First-principles data

BLYP predicts that Al1 N1 Y3 in Pm-3m (+1.6% biaxial strain in (111), no Poisson relaxation) has a calculated energy gap of 0.0 eV.
HSE06 hybrid DFT predicts that A15 Zr3Au has a DOS within ~0.2 eV of E_F of 0.733 states/eV per atom.